When Co4Pd3Pt2Ni4 (Cm) is calculated with PET-OMat-S (machine-learned potential), the G_H is 75.88 GPa, the polycrystalline Young's modulus (Hill) is 199.1 GPa, the max. Γ phonon freq. (computed cell) is 250.4 cm⁻¹, the mixing enthalpy with respect to I4/m Co4Pt5Ni4 and I4/m Co4Pd5Ni4 is 7.367 meV/atom, the ν_VRH is 0.312 and the aggregate compressional wave velocity V_P is 4.848 km s⁻¹.
We ran rVV10 on a 2D slab of NbMoSe3Te (Pmn2_1) (layer count 3) and found that its DOS near E_F (about ±0.2 eV) is 0.856 states/eV per atom.
When the (110) face of ZrRuNiIn (F-43m) (6.7 Å slab) is calculated with DFT (PBEsol), the E_surf is 1.7 J m-2.
When Ti2GeO6 (C222) is calculated with DFT (PBEsol) (remark: doubtful), the electron effective mass m* is 1.58 m0.